First-principles data

formula; case; functional; remark; result
amorphous In-Zn oxide (In:Zn = 1:5); "Zn atom (bonded to 4 O; 3.19 Å from the defect) at an O vacancy (charge +2; the missing O was bonded to 4 Zn; nearest metals Zn at 2.0 Å, Zn at 2.4 Å, Zn at 2.4 Å, Zn at 2.5 Å and Zn at 3.2 Å)"; LAK on r²SCAN geometries; "such values missed their lab check; a learned potential made the glass; includes a lasting rearrangement of the glass"; quadrupole coupling C_Q of ⁶⁷Zn -15.7 MHz
amorphous In-Ga-Zn oxide (In:Ga:Zn = 5:1:6); "Zn atom (bonded to 4 O; 3.35 Å from the defect) at interstitial H (charge -1; as H on metal; nearest metals Zn at 1.7 Å, In at 2.0 Å, In at 2.6 Å, Zn at 3.0 Å and Ga at 3.1 Å)"; HSE06 on r²SCAN geometries; "such values missed their lab check; a learned potential made the glass; usually not the lowest form at this charge"; quadrupole coupling C_Q of ⁶⁷Zn 22.4 MHz
amorphous InZnO_x (In/Zn = 1/3); "Zn atom (bonded to 4 O; 3.68 Å from the defect) at interstitial H (charge -1; as H on metal; nearest metals Zn at 1.8 Å, Zn at 1.9 Å, In at 2.1 Å, Zn at 2.9 Å and Zn at 3.0 Å)"; LAK on r²SCAN geometries; "such values missed their lab check; a learned potential made the glass; usually not the lowest form at this charge"; quadrupole coupling C_Q of ⁶⁷Zn 31.2 MHz
amorphous InGaZnO4 of low density (5.53 g/cm³); "Zn atom (bonded to 4 O; 2.68 Å from the defect) at interstitial H (charge -1; as a hydroxyl; nearest metals Zn at 2.4 Å, Zn at 2.5 Å, Zn at 2.7 Å, In at 3.2 Å and Ga at 3.3 Å)"; r²SCAN; "such values missed their lab check; a learned potential made the glass; it may ionize in a larger cell; metals trap two of the electrons, and in HSE06 such forms are almost never as stable as charge +1; includes a lasting rearrangement of the glass"; "quadrupole coupling C_Q of ⁶⁷Zn -12.0 MHz; field-gradient asymmetry η 0.74"
amorphous In-Ga-Zn oxide (In:Ga:Zn = 1:1:2); "Zn atom (bonded to 4 O; 3.31 Å from the defect) at interstitial H (charge -1; as a hydroxyl; nearest metals Zn at 2.5 Å, Zn at 2.5 Å, Zn at 2.6 Å, Ga at 2.7 Å and In at 2.8 Å)"; LAK on r²SCAN geometries; "such values missed their lab check; a learned potential made the glass; metals trap two of the electrons, and in HSE06 such forms are almost never as stable as charge +1; includes a lasting rearrangement of the glass"; quadrupole coupling C_Q of ⁶⁷Zn 22.5 MHz
a-In–Ga–Zn–O with cation ratio In:Ga:Zn = 1:1:4; "Zn atom (bonded to 4 O; 3.88 Å from the defect) at an O vacancy holding one H (charge +1; as H on metal; the missing O was bonded to 1 In and 3 Zn; nearest metals Zn at 1.9 Å, Zn at 1.9 Å, Zn at 1.9 Å, In at 2.4 Å and Zn at 3.4 Å)"; LAK on r²SCAN geometries; "such values missed their lab check; a learned potential made the glass"; quadrupole coupling C_Q of ⁶⁷Zn 18.6 MHz
amorphous GaZnO_x (Ga/Zn = 1/1); Zn atom (bonded to 4 O at 1.88 to 2.13 Å), defect-free, quenched sample 1; r²SCAN; "such values missed their lab check; a learned potential made the glass"; "quadrupole coupling C_Q of ⁶⁷Zn 25.4 MHz; field-gradient asymmetry η 0.72"
a-In–Ga–Zn–O with cation ratio In:Ga:Zn = 4:1:1; "Zn atom (bonded to 4 O; to 5 O without the defect; 2.53 Å from the defect) at an O vacancy (charge 0; the missing O was bonded to 1 In, 1 Ga and 2 Zn; nearest metals Ga at 1.6 Å, In at 1.7 Å, Zn at 2.4 Å, Zn at 2.5 Å and Zn at 3.5 Å)"; r²SCAN; "such values missed their lab check; a learned potential made the glass; the sign means little, as η is near 1"; "quadrupole coupling C_Q of ⁶⁷Zn -13.3 MHz; field-gradient asymmetry η 0.96"
a-In–Ga–Zn–O with cation ratio In:Ga:Zn = 1:3:6; "Zn atom (bonded to 4 O; to 5 O without the defect; 2.11 Å from the defect) at an O vacancy (charge 0; the missing O was bonded to 1 Ga and 3 Zn; nearest metals Zn at 2.1 Å, Zn at 2.1 Å, Zn at 2.5 Å, Ga at 2.6 Å and Ga at 3.1 Å)"; HSE06 on r²SCAN geometries; "such values missed their lab check; a learned potential made the glass"; quadrupole coupling C_Q of ⁶⁷Zn 22.9 MHz
a-In–Ga–Zn–O with cation ratio In:Ga:Zn = 1:3:2; "Zn atom (bonded to 4 O; 2.81 Å from the defect) at interstitial H (charge -1; as a hydroxyl; nearest metals Ga at 2.3 Å, Zn at 2.5 Å, Ga at 2.8 Å, Zn at 2.8 Å and Ga at 2.9 Å)"; r²SCAN; "such values missed their lab check; a learned potential made the glass; metals trap two of the electrons, and in HSE06 such forms are almost never as stable as charge +1; the sign means little, as η is near 1"; "quadrupole coupling C_Q of ⁶⁷Zn -26.1 MHz; field-gradient asymmetry η 0.95"
amorphous InZnO_x (In/Zn = 2/1); "Zn atom (bonded to 4 O; 3.42 Å from the defect) at an O vacancy holding one H (charge +1; as H on metal; the missing O was bonded to 2 In and 2 Zn; nearest metals In at 2.1 Å, Zn at 2.2 Å, Zn at 2.6 Å, In at 2.6 Å and Zn at 3.3 Å)"; LAK on r²SCAN geometries; "such values missed their lab check; a learned potential made the glass"; quadrupole coupling C_Q of ⁶⁷Zn 32.1 MHz
a-In–Ga–Zn–O with cation ratio In:Ga:Zn = 4:2:3; Zn atom (bonded to 4 O at 1.93 to 2.11 Å), defect-free, quenched sample 4; HSE06 on r²SCAN geometries; "such values missed their lab check; a learned potential made the glass"; quadrupole coupling C_Q of ⁶⁷Zn 15.1 MHz
amorphous GaZnO_x (Ga/Zn = 1/2); "Zn atom (bonded to 4 O; 3.22 Å from the defect) at interstitial H (charge -1; as a hydroxyl; nearest metals Zn at 2.5 Å, Zn at 2.7 Å, Zn at 2.8 Å, Ga at 2.9 Å and Ga at 3.0 Å)"; LAK on r²SCAN geometries; "such values missed their lab check; a learned potential made the glass; it may ionize in a larger cell; metals trap two of the electrons, and in HSE06 such forms are almost never as stable as charge +1"; quadrupole coupling C_Q of ⁶⁷Zn 18.0 MHz
a-In–Ga–Zn–O with cation ratio In:Ga:Zn = 2:1:2; "Zn atom (bonded to 4 O; 3.69 Å from the defect) at interstitial H (charge -1; as a hydroxyl; nearest metals Zn at 2.6 Å, In at 2.7 Å, In at 2.7 Å, Zn at 2.9 Å and In at 2.9 Å)"; HSE06 on r²SCAN geometries; "such values missed their lab check; a learned potential made the glass; it may ionize in a larger cell; metals trap two of the electrons, and in HSE06 such forms are almost never as stable as charge +1"; quadrupole coupling C_Q of ⁶⁷Zn -22.9 MHz
a-In–Ga–Zn–O with cation ratio In:Ga:Zn = 3:1:2; "Zn atom (bonded to 4 O; 3.98 Å from the defect) at an O vacancy holding two H (charge +2; as one H on metal and a hydroxyl; the missing O was bonded to 4 In; nearest metals In at 2.0 Å, In at 2.2 Å, In at 2.3 Å, In at 2.5 Å and Ga at 3.5 Å)"; LAK on r²SCAN geometries; "such values missed their lab check; a learned potential made the glass; includes a lasting rearrangement of the glass"; quadrupole coupling C_Q of ⁶⁷Zn -26.6 MHz
amorphous In-Zn oxide (In:Zn = 1:2); Zn atom (bonded to 4 O at 1.96 to 2.03 Å), defect-free, quenched sample 2; r²SCAN; "such values missed their lab check; a learned potential made the glass"; "quadrupole coupling C_Q of ⁶⁷Zn -10.4 MHz; field-gradient asymmetry η 0.09"
a-In–Ga–Zn–O with cation ratio In:Ga:Zn = 2:1:1; "Zn atom (bonded to 3 O; 3.40 Å from the defect) at an O vacancy holding one H (charge -1; as H on metal; the missing O was bonded to 3 In and 1 Zn; nearest metals Zn at 1.9 Å, In at 2.2 Å, In at 2.2 Å, In at 2.8 Å and Zn at 3.5 Å)"; HSE06 on r²SCAN geometries; "such values missed their lab check; a learned potential made the glass; it may ionize in a larger cell; metals trap two of the electrons, and in HSE06 such forms are almost never as stable as charge +1"; quadrupole coupling C_Q of ⁶⁷Zn 57.8 MHz
amorphous GaZnO_x (Ga/Zn = 1/5); Zn atom (bonded to 4 O at 1.92 to 2.00 Å), defect-free, quenched sample 2; LAK on r²SCAN geometries; "such values missed their lab check; a learned potential made the glass"; quadrupole coupling C_Q of ⁶⁷Zn 7.8 MHz
a-In–Ga–Zn–O with cation ratio In:Ga:Zn = 3:1:1; "Zn atom (bonded to 4 O; 2.54 Å from the defect) at interstitial H (charge -1; as a hydroxyl; nearest metals Zn at 2.5 Å, Ga at 2.5 Å, Zn at 2.5 Å, In at 2.6 Å and In at 2.8 Å)"; LAK on r²SCAN geometries; "such values missed their lab check; a learned potential made the glass; it may ionize in a larger cell; metals trap two of the electrons, and in HSE06 such forms are almost never as stable as charge +1; includes a lasting rearrangement of the glass"; quadrupole coupling C_Q of ⁶⁷Zn -23.0 MHz
amorphous In-Ga-Zn oxide (In:Ga:Zn = 2:1:3); "Zn atom (bonded to 4 O and 1 H; to 4 O without the defect; 1.86 Å from the defect) at interstitial H (charge -1; as H on metal; nearest metals Zn at 1.6 Å, Zn at 1.9 Å, Zn at 2.8 Å, Zn at 3.0 Å and In at 3.1 Å)"; LAK on r²SCAN geometries; "such values missed their lab check; a learned potential made the glass; the structure isn't a minimum in HSE06; usually not the lowest form at this charge"; quadrupole coupling C_Q of ⁶⁷Zn -18.1 MHz